When the aqueous cleavage of the Si-O bond of Si(OSi(OH)3)2F-OSi(OH)3 (a cluster model of SiO2) by water (helped by H3PO4) (3 further explicit waters, etchant at 1 mol/L, associative path) is calculated with B3LYP-D4/C-PCM (remark: this method missed its lab check), the Gibbs energy rise at 25 °C (between the two points that set ωB97M-V's barrier) is 44.0 kJ/mol.
When the scission of the Si-N bond of SiF3-NH2 (a Si3N4 model cluster) by HF2⁻ in aqueous solution (3 further explicit waters, etchant at 1 mol/L, associative path) is calculated with B3LYP-D4/C-PCM (remark: this method missed its lab check; another path, with a much lower barrier, may be taken instead; ωB97M-V's Si-N barriers are far below those from measured etch rates), the Gibbs energy rise at 25 °C (between the two points that set ωB97M-V's barrier) is 47.8 kJ/mol.
When Si(OH)F2–OSiH3 + H2O (aqueous Si–O cleavage assisted by NH3, SiO2 cluster model) (3 further explicit waters, etchant at 1 mol/L, associative path) is calculated with B3LYP-D4/C-PCM (remark: this method missed its lab check), the Gibbs energy rise at 25 °C (between the two points that set ωB97M-V's barrier) is 51.9 kJ/mol.
When Si–Cl bond cleavage in SiCl(OH)2-Cl by HF in aqueous solution (3 further explicit waters, etchant at 1 mol/L, associative path) is calculated with B3LYP-D4/C-PCM (remark: this method missed its lab check), the Gibbs energy rise at 25 °C (between the two points that set ωB97M-V's barrier) is 49.8 kJ/mol.
We ran B3LYP-D4/C-PCM on the aqueous cleavage of the Si-N bond of Si(OH)F2-NHSiH3 (a cluster model of silicon nitride) by HF (3 further explicit waters, etchant at 1 mol/L, associative path) (remark: this method missed its lab check; ωB97M-V's Si-N barriers are far below those from measured etch rates) and found that its Gibbs energy rise at 25 °C (between the two points that set ωB97M-V's barrier) is 37.1 kJ/mol.
When aqueous Si-Br bond hydrolysis in the halogen-etched Si model cluster SiH(SiH3)2-Br (3 further explicit waters, in pure water, associative path) is calculated with B3LYP-D4/C-PCM (remark: this method missed its lab check; rough, as its top isn't a saddle), the Gibbs energy rise at 25 °C (between the two points that set ωB97M-V's barrier) is 26.6 kJ/mol.
When hydrolysis of the Si–O bond in the SiO2 cluster model Si(OSiH3)(OH)2-OSiH3 by H2O in aqueous solution (3 further explicit waters, in pure water, associative path) is calculated with B3LYP-D4/C-PCM (remark: this method missed its lab check), the Gibbs energy rise at 25 °C (between the two points that set ωB97M-V's barrier) is 93.7 kJ/mol.
We ran B3LYP-D4/C-PCM on Ge(SiH3)(OH)2–SiH3 + H2O (aqueous Ge–Si cleavage assisted by H3PO4, SiGe cluster model) (3 further explicit waters, etchant at 1 mol/L, direct path with no adduct) (remark: this method missed its lab check; a lower path may exist; ωB97M-V's barriers for Ge and SiGe are far above those from measured etch rates) and found that its Gibbs energy rise at 25 °C (between the two points that set ωB97M-V's barrier) is 168.8 kJ/mol.
When HCl-mediated Ga–Sb bond scission in the GaSb model cluster GaCl2(H2O)-SbH2 in water (3 further explicit waters, etchant at 1 mol/L, its parts already together, a path on which the metal first binds the new group) is calculated with B3LYP-D4/C-PCM (remark: this method missed its lab check; the metal has fewer neighbors than in many solids, so may react far more easily than its film; the metal may hold too few waters; ωB97M-V's barriers on metals are below measured ones), the Gibbs energy rise at 25 °C (between the two points that set ωB97M-V's barrier) is 66.4 kJ/mol.
When the aqueous cleavage of the Ga-O bond of Ga(OH)2(H2O)-OGa(OH)2(H2O) (a cluster model of Ga2O3) by HF2⁻ (3 further explicit waters, etchant at 1 mol/L, a path on which the metal first binds the new group) is calculated with B3LYP-D4/C-PCM (remark: this method missed its lab check; rough, as its top isn't a saddle; the metal has fewer neighbors than in many solids, so may react far more easily than its film; the metal may hold too few waters; ωB97M-V's barriers on metals are below measured ones; forms with a further bridge, which can be much lower, were left out), the Gibbs energy rise at 25 °C (between the two points that set ωB97M-V's barrier) is 12.9 kJ/mol.
We ran B3LYP-D4/C-PCM on aqueous-phase Ge–H bond breaking by the HF2⁻ ion in Ge(GeH3)2F-H (a molecular model of germanium) (3 further explicit waters, etchant at 1 mol/L, associative path) (remark: this method missed its lab check; ωB97M-V's barriers for Ge and SiGe are far above those from measured etch rates) and found that its Gibbs energy rise at 25 °C (between the two points that set ωB97M-V's barrier) is 125.0 kJ/mol.
We ran B3LYP-D4/C-PCM on the aqueous cleavage of the Si-H bond of Si(OSiH3)3-H (a cluster model of silicon's native oxide) by water (helped by H3PO4) (3 further explicit waters, etchant at 1 mol/L, associative path) (remark: this method missed its lab check) and found that its Gibbs energy rise at 25 °C (between the two points that set ωB97M-V's barrier) is 121.5 kJ/mol.
We ran B3LYP-D4/C-PCM on the aqueous Si(OH)3-OSiH3 + HF2⁻ reaction (Si–O cleavage, SiO2 cluster model) (3 further explicit waters, etchant at 1 mol/L, associative path) (remark: this method missed its lab check) and found that its Gibbs energy rise at 25 °C (between the two points that set ωB97M-V's barrier) is 51.4 kJ/mol.
When the Si–C bond-breaking reaction of SiF3-CH2SiH3 (a cluster modeling SiC or SiCO) with HF2⁻ in water (3 further explicit waters, etchant at 1 mol/L, associative path) is calculated with B3LYP-D4/C-PCM (remark: this method missed its lab check), the Gibbs energy rise at 25 °C (between the two points that set ωB97M-V's barrier) is 129.7 kJ/mol.
We ran B3LYP-D4/C-PCM on the aqueous cleavage of the Si-Si bond of Si(SiH3)F2-SiH3 (a cluster model of silicon) by HF (3 further explicit waters, etchant at 1 mol/L, associative path) (remark: this method missed its lab check) and found that its Gibbs energy rise at 25 °C (between the two points that set ωB97M-V's barrier) is 95.9 kJ/mol.
When the aqueous oxidation of the Si-Si bond of Si(OH)3-SiH2OH (a cluster model of silicon) by HO2⁻ (3 further explicit waters, etchant at 1 mol/L, multistep oxidation) is calculated with B3LYP-D4/C-PCM (remark: this method missed its lab check; rough, as its top isn't a saddle), the Gibbs energy rise at 25 °C (between the two points that set ωB97M-V's barrier) is 28.0 kJ/mol.